Calculated properties

HSE06 hybrid DFT run on SrGeSe₃ (C2/m, No. 12) finished: calculated band gap = 1.98 eV
r²SCAN+U run on Ba₂MnHfO₆ (Fm3̄m, No. 225) finished: EFG V_zz (O) = 7.36 ×10²¹ V/m², asymmetry parameter of the electric field gradient at O = 0.00, modulus of the oxygen nuclear quadrupole coupling e²Qq/h = 4.56 MHz, highest ν_NQR(O) = 1.37 MHz
r2SCAN meta-GGA run on ZrPtGa (P6̄2c, No. 190) finished: N_4d(E_F) of Zr in states/(eV·Zr atom) = 0.61, N_5d(E_F) of Pt in states/(eV·Pt atom) = 0.16, N_4s(E_F) of Ga in states/(eV·Ga atom) = 0.017, N_4p(E_F) of Ga in states/(eV·Ga atom) = 0.18
r²SCAN + spin-orbit coupling run on LaPa₃N₆ (P2₁/m, No. 11) finished: valence-band spin-splitting energy = 0.00 meV, valence-band spin-splitting coefficient α = 0.00 eV Å, CB spin splitting = 0.00 meV, conduction-band spin-splitting coefficient α = 0.00 eV Å